Simulation summary

Ti2AlC (P63/mmc, No. 194), O bound to the Ti vacancy, O next to 3 Ti, one Al atom moved from its own site to a site of Ti by r²SCAN -> ħω_min of the three O normal modes (frozen host) 46 meV, O LVM energy (middle of 3 modes, fixed host) 47 meV, highest O vibrational frequency ħω in the rigid-lattice approximation 57 meV
Nb (columbium) (Im-3m, No. 229), Ru_Nb by r²SCAN (remark: not checked against measurements) -> E_sol(Ru) vs. bulk Ru -1.10 eV
Si (elemental silicon), Ar_i by r²SCAN (remark: may be far off, from a poor partition) -> QTAIM charge of the Ar atom with the defect in the 0 charge state -0.25 e
the gas-phase reaction CH2I2 → CHI2 + H by a collision-limit estimate on ωB97M-V//PBE0-D3(BJ) (remark: not checked against measurements) -> log10(k∞,max/s⁻¹) at 200 °C -27.5, log10(k∞,max/s⁻¹) at 300 °C -19.7, log10(k∞,max/s⁻¹) at 400 °C -14.1
gaseous dichlorosilane (SiH2Cl2), Si atom (bonded to 2 H and 2 Cl), isolated molecule by PBEsol ΔSCF on r²SCAN+rVV10 geometries -> Si 2p3/2 XPS binding energy on the vacuum scale with single-line experimental calibration 108.74 eV, shift in Si 2p3/2 core ionisation energy relative to silicon attached to 4 H in SiH4 gas 1.64 eV
vapor-phase conversion of MoOF4 and AlH(CH3)2 into MoH(O)F3 and Al(CH3)2F by exchange of ligands by ωB97M-V//ωB97X-D3(BJ) (ωB97X-V for some structures) (remark: not checked against measurements) -> singlet TS enthalpy at 298 K with respect to the isolated reactants (step 2 of 2) -96.6 kJ/mol
F_O defect in a-In-Ga-Zn-O with a cation ratio of In:Ga:Zn = 3:2:1, at an O site originally bonded to Ga at 1.91 Å, In at 2.17 Å, In at 2.21 Å, Zn at 2.24 Å by HISS (remark: a learned potential made the glass; not checked against measurements; one site in one model) -> (+1/-1) defect level below the bottom of the conduction band -0.68 eV
gaseous GeMe2Cl, name: chlorodimethylgermanium by binary-encounter-Bethe (BEB) theory on Hartree-Fock orbitals with an ωB97M-V threshold (remark: not checked against measurements) -> ionization rate constant Kiz for Maxwellian electrons at Te = 2 eV 4.5e-16 m³/s, ionization rate constant Kiz for Maxwellian electrons at Te = 3 eV 3e-15 m³/s, ionization rate constant Kiz for Maxwellian electrons at Te = 5 eV 1.8e-14 m³/s, ionization rate constant Kiz for Maxwellian electrons at Te = 10 eV 9.1e-14 m³/s
bare Ru(0001), inhibitor layer of 1-hexyne (bound by BuCCH → C6H9* + ½ H2), 1.57 nm² cell by optB88-vdW//r²SCAN+rVV10 (remark: r2SCAN+rVV10 missed its lab check on layers' densities and losses) -> saturation density of molecules, until sites are exhausted or further molecules bind over 2.0 eV more weakly than the first 6.3 molecules per nm²
O atom transfer from adsorbed OSiO to the Al-terminated RuAl(100) surface, leaving SiO* by harmonic transition-state theory on RPBE//rev-vdW-DF2 -> log10 of the forward rate constant in s⁻¹ at 200 °C -2.6, log10 of the forward rate constant in s⁻¹ at 300 °C 0.1, log10 of the forward rate constant in s⁻¹ at 400 °C 1.9, log10(k_rev/s⁻¹) at 300 °C, per site at unit coverages 8.4
wurtzite Al0.67Sc0.33N with Ca on 2.08% of the cation sites and Hf on 2.08% of the cation sites, stress-free, one quasi-random Al30Sc16HfCaN48 cell, single domain by LDA (remark: the same calculation in r2SCAN+rVV10 missed its lab check) -> d33 piezoelectric coefficient 38.9 pm/V, d31 piezoelectric coefficient -13.7 pm/V, d15 piezoelectric coefficient -2.6 pm/V, thin-film piezoelectric coefficient d33,f along c, substrate-clamped 16.81 pm/V
regular O atom near the a-SiO2/a-InGaZnO4 interface, 3.1 Å into the amorphous InGaZnO4 from interface 2, total charge +1, reaction: O-H → H on another O, sought towards the channel's middle by HISS (remark: one path at one site in one model; the reactants have a lower arrangement; not checked against measurements) -> forward reaction barrier 0.16 eV, reaction energy 0.00 eV
alpha-quartz GeO2 (P3121), interstitial Mg by r²SCAN with HSE06 band edges (remark: a further charge may be stable; a lower state may be missing) -> maximum stable charge state, q_max 2 e, q_min (lowest stable charge state) 0.00 e
Zn-doped GaN (P63mc, 6.25% of Ga sites substituted, 2.7×10²¹ cm⁻³), periodic array of neutral dopants, at the undoped r2SCAN lattice, no spin-orbit coupling by TASK on r²SCAN geometries (remark: not checked against measurements) -> Zn share of the CB edge 1.3 %, CBM exchange splitting ΔEex (minority − majority) 0.014 eV
(0001)-oriented wurtzite Al0.67Sc0.33N between shorted (111)-oriented platinum electrodes, 6 cation planes thick, ordered alloy with zigzag chains of the rarer cation, fcc Pt strained to fit the film, abrupt single-domain model, planes counted from the interface that the polarization points away from by r²SCAN+rVV10 (remark: not checked against measurements) -> average cation charge from Bader analysis in cation layer 1 2.23 e, average cation charge from Bader analysis in cation layer 2 2.23 e, average cation charge from Bader analysis in cation layer 3 2.22 e, average cation charge from Bader analysis in cation layer 4 2.23 e, average cation charge from Bader analysis in cation layer 5 2.23 e, average cation charge from Bader analysis in cation layer 6 2.18 e
Hf(CH3)Cp adsorbed on Si-terminated HfSi(210) (axes b < c < a) by rev-vdW-DF2 (remark: this method missed its lab check) -> formation energy E_f with respect to solid hafnium and gaseous CH4 and H2 3.88 eV